Calculated properties

Q: What does PET-OMat-S (machine-learned potential) give for MoLaO4 (#15)?
A: The lowest q = 0 optical phonon frequency ν_opt (minus sign if imaginary) is 99.25 cm-1.

Q: What does PBEsol give for ZnPtHfMg (#216)?
A: The lowest q = 0 optical phonon frequency ν_opt (minus sign if imaginary) is 96.66 cm-1.

Q: What does PBEsol give for NiIrCaP2 (#119)?
A: The lowest q = 0 optical phonon frequency ν_opt (minus sign if imaginary) is 95.81 cm-1.

Q: What does BEEF-vdW give for CoRh (#123)?
A: The lowest q = 0 optical phonon frequency ν_opt (minus sign if imaginary) is 157.7 cm-1.

Task: estimate the MACE-MPA-0 (machine-learned potential) result for AlPtY2 (#123).
Answer: lowest q = 0 optical phonon frequency ν_opt (minus sign if imaginary) 80.11 cm-1

Q: What does PBEsol give for V5Mn6Ge (Cmmm)?
A: The lowest q = 0 optical phonon frequency ν_opt (minus sign if imaginary) is 170.1 cm-1.

Q: What does PBEsol give for PdCo2La6 (#162)?
A: The lowest q = 0 optical phonon frequency ν_opt (minus sign if imaginary) is 33.63 cm-1.

Q: What does PBEsol give for Al2AuZr2 (#127)?
A: The lowest q = 0 optical phonon frequency ν_opt (minus sign if imaginary) is 51.70 cm-1.